TiHf2SeS5 [No. 166] by r²SCAN -> atomic volume 23.1 A^3/atom
KPt2 [P6/mmm] by GGA-PBE -> heat of formation 0.10 eV/atom
WScN3 [No. 148] by HSE -> theoretical direct gap Eg^dir 2.91 eV
Mo4BaP3 [No. 123] by GGA-PBE -> mass density 6.66 g/cm^3, energy of cohesion 5.09 eV/atom, D(EF) 0.96 per eV per atom
threefold N beside Nb in HfO2, 2 nm on 1.6 nm of SiO2 by HSE06 trap levels in multiphonon rate equations with Poisson's equation -> common logarithm of the drift in threshold voltage in mV -0.664
WC on 1.4 nm HfO2 and 0.7 nm SiO2, oxygen plane with 3 N by drift-diffusion with the PBEsol barrier (HSE06 oxide band edges) -> threshold voltage Vth 0.135 V, channel sheet charge density 9.47 10¹²/cm²
Si: the Si(001) surface with 3 Ge and 1 Si added, structure 354cc2 by our DFT code (PBEsol) -> energy relative to the initial configuration 0.49 eV
LaScSb [I4/mmm] by a learned potential, on slabs that it relaxed and DFT didn't -> area-weighted surface energy of the Wulff shape (MLIP-relaxed slabs, no DFT relaxation) 1.09 J/m², area fraction of the dominant facet family in the Wulff shape (MLIP-relaxed slabs, no DFT relaxation) 34 %, equilibrium crystal shape (ECS) flatness (slabs relaxed by ML potential, not DFT) 1.24, equilibrium morphology elongation (slabs optimised with an ML potential, not with DFT) 1, equilibrium morphology sphericity (slabs optimised by ML potential, not by DFT) 0.94
Pt2Er3(01-11) slab [No. 164] by r²SCAN -> work function 2.87 eV
AuMo6S8 [R-3], compare: mixture by BEEF-vdW -> DFT formation energy E_form (BEEF-vdW) -0.609 eV/atom, BEEF-vdW ensemble standard deviation of the formation energy 0.091 eV/atom, ensemble uncertainty of the reaction energy for formation from the competing phases 43 meV atom⁻¹, fraction of the ensemble in which it is lower in energy than the mixture of competing phases 4 %
GaAs incorporating 25% AlAs and 10^18.8 beryllium atoms per cm³, grown at 400 °C with anion share 1 under a hydrogen pressure of 10^−1 bar and subsequently heat-treated at 400 °C by VASP (PBEsol) -> base-10 logarithm of the hole concentration per cm³ 18.80, chemical potential excess over saturation -0.228 eV
CaKPO4 [No. 156] by r2SCAN+rVV10 -> atomic volume 13.7 A^3/atom
TcMoP(210) slab [No. 62] by RPBE -> ΔE_ads of undissociated N2 at the RPBE level -0.53 eV
gold (100) with two NiO layers and a top MgO layer under 2% compression by our DFT code (r2SCAN) -> electronic work function φ 3.27 eV, ordering energy E_order 119 meV, film force per unit width -2.76 N/m, separation work 0.827 J/m²
NiAs-type BaO [P63/mmc] by r²SCAN -> net magnetization 0.00 μB per atom
AgLaSi(112) slab [No. 109] by RPBE -> ΔE_ads of undissociated N2 at the RPBE level -0.26 eV
polycrystalline Ag containing 0.2% Bi (grain size 80 nm, Σ5(100) twist boundaries) by PBE saddles and defect formation energies, linear in coverage -> silver activation energy at the solute coverage after annealing 0.601 eV
Cd5O8H6(0001) slab [No. 166] by r2SCAN+rVV10 -> specific surface energy 0.76 J/m²
ZnCdSeS [No. 156] by r2SCAN+rVV10 -> mass density 5.06 g/cm^3, energy above the convex hull of competing phases 40 meV atom⁻¹, energy of cohesion 3.01 eV/atom
W2InNaO8 [No. 13] by r2SCAN+U, scaled to measurement -> E(²E) of Mn⁴⁺ from r2SCAN+U 1.82 eV
Fe2ErB2 [No. 139] by r²SCAN -> mass density 8.81 g/cm^3, energy above the convex hull of competing phases 35 meV atom⁻¹, D(EF) 0.29 per eV per atom
BeZnLi4O4 [No. 121] by DD-r2SCANH with spin-orbit coupling -> offset of the lowest direct gap above the band gap computed with DD-r²SCANH 0.00 eV
Mg3Li [No. 225], substrate: Ni(001) by r²SCAN -> epitaxial strain on Ni(001) (best simple match) 0.5 %, ε_misfit on Ni(001) (best match with symmetry retained) 0.5 %, epitaxial strain on Ni(001) (best simple symmetry-preserving lattice match) 0.5 %, minimum coincidence cell area A_min on Ni(001) (misfit ≤ 2%) 24 Å²
CsSiBr3 [P21/m] by r2SCAN+rVV10 -> theoretical energy gap 3.37 eV